We ran ωB97X-D3(BJ) on the transition state of the gas-phase protolysis SiBr4 + CH3C(O)OH → SiBr3OC(CH3)(O) + HBr (singlet path) and found that its interatomic distance R(H-Br) of the incipient bond is 1.77 angstrom and its MBO(H···Br) for the bond being formed is 0.47. When Mn at the Σ3(112)[1-10] symmetric tilt GB in fcc Rh (substituted for Rh, areal solute concentration 5.65 atoms/nm²) is calculated with PBEsol + Landauer transport (remark: the same calculation in r2SCAN missed its lab check on pure metals' clean boundaries; the solute hardly binds there; the solute's site lies off the boundary plane; what a magnetic solute adds depends strongly on the functional; may not be converged), the spin-up specific resistance is 0.856 fΩ m² and the spin-resolved specific resistance (spin down) is 1.38 fΩ m². We ran HSE06 on W substituting for Ga in indium gallium zinc oxide InGaZnO4 (space group P2/m) (Ga and Zn ordered in rows, charge +1, spin 1, about Cs symmetry, nucleus: In with 6 O at 2.15 to 2.26 Å, 3.7 Å from the atom with the most spin) (remark: the isotropic part lacks core polarization) and found that its A(¹¹⁵In) principal value (smallest in magnitude) is 35.7 MHz, its indium-115 hyperfine tensor eigenvalue with the second-largest absolute value is 35.7 MHz and its ¹¹⁵In hyperfine A-tensor eigenvalue with the largest absolute value is 39.5 MHz. When a struck S lattice atom in tungsten sulfide WS2 (2H stacking, 3 W nearest neighbours, 0 K, 150-atom cell with r2SCAN+rVV10 lattice parameters, initial velocity roughly 3° from [0001], at 47° to a bond, line of flight passing 0.2 Å from the S atom 3.1 Å ahead, individual trajectory for a 35.7 eV recoil) is calculated with r²SCAN molecular dynamics (remark: may be off, as a trajectory didn't conserve energy well), the PKA displacement at t = 442.26 fs is 0.80 angstrom, the PKA displacement at t = 664.46 fs is 0.36 angstrom, the PKA displacement at t = 996.8 fs is 0.58 angstrom and the PKA displacement at t = 1490.34 fs is 0.40 angstrom. When the loss of one O atom from adsorbed HCOOH to the Mo(110) surface, leaving CHOH* and O*, at an iodine precoverage of 5.3 atoms per nm² (slab cell with a surface area of 1.12 nm²) is calculated with harmonic transition-state theory on optB88-vdW//rev-vdW-DF2 (remark: the same calculation in rev-vdW-DF2 missed its lab check on clean surfaces' barriers), the lg(k_fwd/s⁻¹) at 200 °C is 11.8, the lg(k_fwd/s⁻¹) at 300 °C is 12.1, the lg(k_fwd/s⁻¹) at 400 °C is 12.3 and the log10 of the site-normalized backward rate constant in s⁻¹ at unit coverages, 300 °C is 2.6. We ran r²SCAN on the indium antimonide InSb (space group F-43m) (pure shear stress on the (111) plane in the [-1-12] direction) and found that its shear component of the Cauchy stress at an imposed shear strain of 1.4% is 0.25 GPa, its shear component of the Cauchy stress at an imposed shear strain of 3.5% is 0.66 GPa, its shear component of the Cauchy stress at an imposed shear strain of 7% is 1.38 GPa, its shear component of the Cauchy stress at an imposed shear strain of 10.5% is 2.13 GPa, its shear component of the Cauchy stress at an imposed shear strain of 14% is 2.86 GPa and its shear component of the Cauchy stress at an imposed shear strain of 17.5% is 3.56 GPa. We ran PW6B95-D3(BJ)//ωB97X-D3(BJ) on the pre-reaction complex of the gas-phase protolysis WO2Cl2 + CH3CH2OH → WO2(CH3CH2O)Cl + HCl (multiplicity: singlet) (remark: not checked against measurements) and found that its enthalpy minus the summed enthalpies of the isolated reactants, all at 298 K is -52.3 kJ mol⁻¹. We ran rev-vdW-DF2 on single Ga atom on freestanding monolayer 1H-TaS2 with an O_S substitutional defect in the upper face (remark: the same calculation in r2SCAN+rVV10 missed its lab check) and found that its adsorption energy at the most stable site, relative to the isolated atom (positive = bound) is 3.28 eV, its relative energy of the permeation transition state (reference: isolated atom) is 1.14 eV, its energy change on moving one Ga atom from the bulk to its most stable site is -0.62 eV, its E_f of the penetration transition state (μ_Ga = bulk Ga) is 3.81 eV, its most favourable site energy, adatom on the perfect sheet taken as zero is -0.04 eV and its energy relative to an adatom on the pristine sheet at the transition state for passing through is 4.38 eV. When one Cl atom on a free-standing hexagonal BN monolayer with one N atom and its three nearest neighbours removed and each of the 6 pore-edge atoms saturated by one H is calculated with transition-state theory on r²SCAN+rVV10 (remark: not checked against measurements; the atom probably desorbs more easily than it passes; rough, by a factor of ten or more; no tunnelling), the log10 of the rate constant in s⁻¹ for crossing the barrier through the sheet from the landing site at 25 °C is -9.6, the log10 k₀ (s⁻¹) for barrier crossing through the sheet from the landing site at 25 °C is 11.5, the log10 of the rate constant in s⁻¹ for crossing the barrier through the sheet from the landing site at 400 °C is 2.2 and the log10 k₀ (s⁻¹) for barrier crossing through the sheet from the landing site at 400 °C is 11.6. We ran r²SCAN-D4//ωB97X-D3(BJ) on gaseous Mo(CO)5(PMe3) (name: pentacarbonyl(trimethylphosphine)molybdenum) (remark: not checked against measurements) and found that its electron affinity (adiabatic, anion in loosely held pieces) is 0.42 eV and its vertical photodetachment energy of the anion (loosely associated fragments) is 2.29 eV. When a Ga atom (with a share of the trapped electrons; neighbours O at 1.87, 1.92 and 1.92 Å; nearest metal In at 2.72 Å; 1.68 Å from the defect) at an O vacancy (charge 0; the missing O was bonded to 2 In and 1 Ga; nearest metals Ga at 1.7 Å, In at 1.9 Å, In at 2.4 Å, In at 3.0 Å and Ga at 3.1 Å) in amorphous indium gallium oxide with an atomic In:Ga ratio of 2:1 is calculated with HSE06 on r²SCAN geometries (remark: such values missed their lab check; a learned potential made the glass; the sign means little, as η is near 1), the nuclear quadrupole coupling constant C_Q of ⁷¹Ga is 17.0 MHz and the asymmetry parameter of the nuclear quadrupole interaction is 0.97. When C on Al's site next to Ga on Al's site in α-Al2O3 (space group R-3c) (charge +3, spin 1, about C1 symmetry, nucleus: O with 4 Al at 1.87 to 2.07 Å, 2.44 Å from the atom with the most spin) is calculated with HSE06, the ¹⁷O A_iso is -11.5 MHz, the electron–nuclear dipolar coupling constant T for ¹⁷O (A∥ = A_iso + 2T) is -14.1 MHz, the integrated spin magnetization in the atom's Voronoi volume is 0.161 electrons, the atomic s spin population ρ_s (PAW sphere) is 0.004 electrons and the N_p↑ − N_p↓ in the atom's PAW sphere is 0.143 electrons.